{"compound": "Cu Σ3(111) grain boundary", "method": "r2SCAN", "EGB [J/m^2]": 0.0301, "excess volume per unit grain boundary area [Å]": 0.00918, "specific GB resistivity γ [fΩ m²]": 0.02888}
{"compound": "variant 2 of the Ru (21-30) GB", "method": "PET-MAD (a learned potential)", "EGB [J/m^2]": 1.61, "excess volume per unit grain boundary area [Å]": 0.207}